Simulation summary

1. isolated Al adatom on Al(111) with 0.25 ML of Mg substituted into the surface layer: RPBE (remark: not checked against measurements; the added element's arrangement is assumed) lowest hopping diffusion barrier 0.635 eV, adatom–surface atom exchange barrier, E$_{ex}$ 0.644 eV
2. glassy Zn$_{2}$SiO$_{4}$, reaction Si-O + H2 → Si-H + H-O of one molecule with one Si-O bond, for a representative 1.61 Å bond between the Si under attack (bound to 4 O) and the leaving-group O (bound to 1 Si and 2 Zn, at 118° and 148° to the bond): PBE0-D3(BJ) on r2SCAN+rVV10 geometries (remark: the same calculation in r2SCAN+rVV10 missed its lab check on reaction energies; a learned potential made the glass; the search is unsure in glasses with a metal; reducing the cations instead may be far more favourable; the attacked bond doesn't fully break) net reaction energy E$_{rxn}$ (reference: molecule in vacuum and empty glass matrix, negative values favorable) 1.11 eV
3. Si–O bond-breaking reaction of H$_{3}$PO$_{4}$ with the titanium silicate cluster SiF$_{3}$-OTi(OH)$_{3}$ in water, microsolvated by 3 extra waters, 1 mol/L etchant, associative route: ωB97M-V/C-PCM//B3LYP-D4 (remark: this method missed its lab check; includes the metal's uptake of water; the metal may hold too few waters; forms with a further bridge, which can be much lower, were left out) relative Gibbs energy of the pre-reactive complex (25 °C, separated reactants as zero) -7.4 kJ mol⁻¹, first transition-state free energy referenced to the reactants at infinite separation (silicon–oxygen bond formation, 25 °C) 7.1 kJ mol⁻¹, G$_{rel}$ of the 1st intermediate (adduct, T = 25 °C, referenced to separated reactants) -16.7 kJ mol⁻¹, relative Gibbs energy of TS2 (2 H transfers, 25 °C, separated reactants = 0) 38.0 kJ mol⁻¹, second-intermediate free energy referenced to the free reactants (adduct, 25 °C) 28.5 kJ mol⁻¹, Gibbs free energy of the product complex relative to the separated reactants at 25 °C 16.4 kJ mol⁻¹
4. gallium mononitride (GaN), complex formed by a native N interstitial and interstitial H, spin state with total moment 1 μB for defect charge +1 and 0 μB for defect charge 0: DD-r2SCAN offset ΔQ of the potential energy curve minima for charge states +1 and 0 2.21 amu^½ Å, maximum ionic displacement between the +1 and 0 charge states 0.29 Å
5. ordered In$_{0.25}$Al$_{0.75}$P in No. 215, substitutional Ir on the Al site, chemically ordered alloy: G0W0@r2SCAN + r2SCAN relaxation energies (remark: spin-orbit coupling matters here, and is left out; less sure for a partly filled d or f shell; the host's gap may be too narrow; not converged with the cell's size; not checked against measurements) transition level ε(+2/+1) measured from the VBM 0.38 eV, transition level ε(0/-1) measured from the VBM 1.77 eV
6. Br$_{2}$ oxidation of the Ge–Ge linkage of Ge(GeH$_{3}$)(OH)$_{2}$-GeH$_{3}$ (a molecular model of germanium) in water, etchant conc. 1 M, single-step oxidation, 3 added explicit H₂O: ωB97M-V/C-PCM//B3LYP-D4 (remark: this method missed its lab check) relative Gibbs energy of the pre-reactive complex (25 °C, separated reactants as zero) 21.0 kJ mol⁻¹, activation Gibbs energy ΔG‡ with respect to separated reactants, 2 Ge–Br bonds forming as Ge–Ge and Br–Br bonds break, 25 °C 82.9 kJ mol⁻¹, Gibbs free energy of the product complex relative to the separated reactants at 25 °C -227.4 kJ mol⁻¹
7. bilayer of α-In2Se3-type In2S3 (fourfold side up) on α-In2Se3-type In2S3 (fourfold side down) in AbBcA AcBbA stacking, biaxial strain of +2%, stacking sequence read from the bottom up, capital letters denote anions: rev-vdW-DF2 (remark: not checked against measurements) total energy minus that of the AbBcA BaCcB-stacked structure 110.86 meV per unit cell, interlayer spacing d (between the facing atomic planes) 3.706 Å
8. otherwise passivated Si(110):H surface, reaction Br* + H* → HBr(g) (recombinative desorption) at two top atoms that face each other across a trough (Si-Br and Ge-H), slab area 1.25 nm² per cell: r2SCAN+rVV10 outward dipole moment change Δμ per cell after the reaction step, relative to the surface before it, excluding any gas-phase product 0.08 e Å
9. ordered In$_{0.5}$Al$_{0.5}$P in No. 115, interstitial Mo: r2SCAN with HSE06 band edges (remark: a lower state may be missing) E$_{ZPL}$ (hole capture, initial charge 0) 1.16 eV, d$_{FC}$ (hole capture, initial charge state 0) 0.17 eV, mean phonon energy ħω for hole capture at q = 0 29 meV, lower bound to the Huang-Rhys S factor for hole capture at a centre in charge state 0 6.1, classical barrier height E$_{b}$ for nonradiative h⁺ capture at q = 0 1.39 eV, emission linewidth at 300 K for hole capture by the 0 charge state 0.23 eV
10. surface reaction AlCl3* → AlCl2* + Cl* on RhAl (110), Al/Rh-terminated, carrying 5.9 Cl per nm² beforehand, slab cell with a surface area of 1.01 nm²: RPBE//rev-vdW-DF2 (remark: the saddle has no imaginary mode on a rigid slab; the layer rearranges into a higher form than its reference, and a lower one may exist; any barrier to entering the layer is left out) saddle-point energy with respect to the gaseous reactant 1.01 eV
11. gaseous MgCpBr, name: bromo(cyclopentadienyl)magnesium: G0W0@ωB97X-D3(BJ)//ωB97X-D3(BJ) (remark: not checked against measurements) binding energy of the occupied level numbered 2 from the HOMO, degenerate sets counted once 10.3 eV, binding energy of the occupied level numbered 3 from the HOMO, degenerate sets counted once 11.3 eV, binding energy of the occupied level numbered 4 from the HOMO, degenerate sets counted once 13.6 eV, binding energy of the occupied level numbered 5 from the HOMO, degenerate sets counted once 14.1 eV, binding energy of the occupied level numbered 6 from the HOMO, degenerate sets counted once 14.2 eV, binding energy of the occupied level numbered 7 from the HOMO, degenerate sets counted once 18.0 eV
12. zinc substituted for nickel at the (011) twin boundary in MnP-structured NiSi, 3.01 at/nm² of solute: r2SCAN nearest-neighbor Zn-Si distance (shortest) 2.46 Å, nearest-neighbor Zn-Ni distance (shortest) 2.53 Å, Bader charge of the Zn solute 0.22 e, normal expansion relative to the clean grain boundary 0.19 Å